Calculated properties

When Ce1 K3 Te8 U3 (R3̄m, no. 166) is calculated with r2SCAN+rVV10, the nearest-neighbour U–Te distance is 3.13 Å, the nearest-neighbour Ce–Te distance is 3.21 Å and the nearest-neighbour K–Te distance is 3.49 Å.

We ran r2SCAN meta-GGA on C1 Er1 Ho1 N2 O2 (P3m1, no. 156) and found that its nearest-neighbour C–N distance is 1.23 Å, its nearest-neighbour Er–O distance is 2.20 Å and its nearest-neighbour Ho–O distance is 2.20 Å.

When AmO2 (Fm-3m) is calculated with r2SCAN meta-GGA, the nearest-neighbour Am–O distance is 2.33 Å.

When Tl2HgZrCl6 (R3) is calculated with r2SCAN+rVV10, the nearest-neighbour Zr–Cl distance is 2.47 Å, the nearest-neighbour Tl–Cl distance is 3.14 Å and the nearest-neighbour Tl–Hg distance is 3.45 Å.

We ran r2SCAN+rVV10 on At1 H1 K2 (Pnma, no. 62) and found that its nearest-neighbour K–H distance is 2.63 Å and its nearest-neighbour K–At distance is 3.56 Å.

We ran r2SCAN+U on Ba2 Cu2 F11 Fe1 (P3₂, no. 145) and found that its nearest-neighbour Cu–F distance is 1.87 Å, its nearest-neighbour Fe–F distance is 1.90 Å and its nearest-neighbour Ba–F distance is 2.65 Å.

We ran r2SCAN meta-GGA on Al1 Ba2 Ge1 Pt6 (C2/m, no. 12) and found that its nearest-neighbour Pt–Ge distance is 2.50 Å, its nearest-neighbour Pt–Al distance is 2.54 Å and its nearest-neighbour Ba–Pt distance is 3.20 Å.

When Ba2 Mn1 Sn1 Te5 (Cmc2₁, no. 36) is calculated with r2SCAN+rVV10, the nearest-neighbour Mn–Te distance is 2.71 Å, the nearest-neighbour Sn–Te distance is 2.75 Å and the nearest-neighbour Ba–Te distance is 3.41 Å.